Calculated properties

Formula  Space group  Case  Theory  Remark  Result
m-ZrO₂(1̄11)-supported Mo_2 cluster (bare support)  -  most favorable adsorption geometry found, cluster unreacted with the surface  PBEsol  the same calculation in r2SCAN+rVV10 missed its lab check; rests on an intact structure that is metastable against reacting with the surface  island binding energy per atom with respect to well-separated adatoms (> 0 if bound) 1.66 eV; dissociation energy for loss of one atom as an isolated adatom 3.32 eV
short-circuited TiN(111)/Pca2_1-ZrO₂(001)/TiN(111) heterostructure with each electrode terminated by its Ti plane  -  8 cation planes thick, rock-salt TiN strained to fit the film, abrupt single-domain model, polarization counted from cubic fluorite, with 1/2 O added for each outermost cation at its top interface, polarized away from the top interface  PBEsol on r2SCAN+rVV10 geometries  not checked against measurements; includes any change in the interface's reconstruction  O insertion energy at the stoichiometric interface (μO from O₂ at 0 K, no correction applied) -5.34 eV per O added
NbSi2  P6222  dissolved Hf, rich limits set by the pure elements or spontaneous vacancies, ignoring other compounds  RPBE on r2SCAN geometries  the same calculation in r2SCAN missed its lab check; this route is in doubt  equilibrium Ea for Nb-vacancy-assisted diffusion from the ground-state site, Nb-rich 8.14 eV; equilibrium Ea for Nb-vacancy-assisted diffusion from the ground-state site, Si-rich 6.56 eV
pristine TiN (100) facet  -  C atom (bonded to 3 H and N; one of 8 alike) of intact adsorbed Sn(NMe2)4, coverage = 0.86/nm2  r2SCAN ΔSCF on r2SCAN+rVV10 geometries  its lab check passed, but had no case like this; at best metastable, as a reacted form is lower; the hole is probably overscreened in this small cell  C 1s BE (vs. EF, one-point calibration to experiment) 286.74 eV
Si–H bond cleavage by water, assisted by aqueous NH₃, in Si(SiH₃)₂F-H (a cluster model of Si)  -  associative pathway, 3 additional explicit waters, etchant concentration 1 mol/L  r2SCAN-D4/SMD//B3LYP-D4  this method missed its lab check  maximum Gibbs energy rise from the reactants or any minimum to a later transition state at 25 °C 30.7 kJ/mol; log10 of the per-bond transition state theory rate in s⁻¹ at 25 °C in 1 M etchant 7.4
wurtzite InN  -  interstitial K atom (Kᵢ)  DD-RSH-CAM + a hydrogenic model with r2SCAN's band mass  an unsure finite-size correction; a lower state may be missing; this method missed its lab check  (+/0) donor level above the valence band 0.68 eV; (+/0) donor level below the conduction band 0.00 eV
beta-Ga₂O₃  C2/m  vacancy–Hf complex (V_Ga–Hf_Ga), charge -1, spin 1/2, on the Ga site with 4 O at a mean 1.84 Å and the Ga site with 4 O at a mean 1.84 Å, about Cs symmetry, nucleus: O with 2 Ga at 1.98 to 1.99 Å, with the most spin  PBEsol on HSE06 geometries  this charge is never the stable one  a_iso(¹⁷O) -23.8 MHz; axial component of the ¹⁷O hyperfine tensor, (A∥ − A_iso)/2 -106 MHz; nuclear quadrupole coupling constant of ¹⁷O -10.3 MHz; site spin magnetisation (Voronoi-cell integration) 0.740 electrons
Co(C₆H₈N₃O₂)(H₂O)₃⁺ (aq)  -  octahedral, quartet, ligand bound by 1 amine N, 1 carboxyl O and 1 ring N, protonated at ring N; ligand, in any protonation state: L-histidinate  B3LYP-D4/C-PCM with no outer waters  -  Co–O coordination distance for the bound carboxyl group 2.090 Å; Co-N(ring) coordination bond length 2.093 Å; r(Co–N_amine) 2.139 Å; shortest Co–O(aqua) bond length 2.143 Å; longest Co–OH2 bond length 2.204 Å
oxygen vacancy complexed with nitrogen in the vicinity of the interface of amorphous Al₂O₃ with bixbyite-type In₂O₃(001)  -  2.4 Å deep in bixbyite-phase In₂O₃, relative to interface 1  HISS  one site in one model; the passivant doesn't stay bonded at the defect; includes a wider rearrangement of the stack; an unsure charge correction; not checked against measurements  N binding energy Eb (vs. free atom, EF at the bixbyite In₂O₃ VBM, positive = bound) 8.00 eV
a parallel bilayer of CdI2-type ZnI2 sliding from AbC AbC to AbC BcA stacking  -  sites lettered from the bottom, anions in capitals  r2SCAN+rVV10  not checked against measurements; rough, as the fitted sliding curve is poor  sliding barrier out of AbC AbC stacking 14.83 meV per unit cell; sliding energy barrier per unit area, starting from AbC AbC stacking 1.052 meV Å⁻²; barrier for layer sliding away from the AbC BcA registry 11.79 meV per unit cell
Si2CN4  Aea2  Er on Si's site  r2SCAN with HSE06 band edges + a polaron self-interaction correction  such peaks were too low in GaN; this method missed its lab check on levels  peak emission energy Eem for electron capture at charge 0 (if radiative) 3.70 eV
gaseous ZrCpF2  -  name: (cyclopentadienyl)difluorozirconium  binary-encounter-Bethe (BEB) theory on G0W0 levels//ωB97X-D3(BJ)  not checked against measurements  total electron-impact ionization cross section at 50 eV 16.7 Å²; total electron-impact ionization cross section at 70 eV 18.0 Å²; total electron-impact ionization cross section at 100 eV 18.0 Å²; total electron-impact ionization cross section at 200 eV 14.8 Å²; total electron-impact ionization cross section at 500 eV 8.97 Å²; total electron-impact ionization cross section at 1000 eV 5.51 Å²